DFT results

* Hf2TaS2Se4 (P3m1): DFT-LDA density of states N(E) averaged over approximately E_F ± 0.2 eV 0.315 states/eV per atom
* MoS4W (P-6m2), -2% axial strain in the [11-20] direction: r2SCAN+D3(BJ) min. optical phonon freq. at Γ (imag. as negative) 29.16 cm⁻¹